Calculated properties

formula & system & theory & remark & segregation energy from a substitutional site in bulk Ir (negative if bound) [eV] \\
\hline
Co segregated at the Σ3 (112)[1-10] symmetric tilt grain boundary in fcc Ir & substituting on the most compressed Ir site, one solute atom per 0.72 nm² & DFT-r2SCAN & this method missed its lab check & 0.10 \\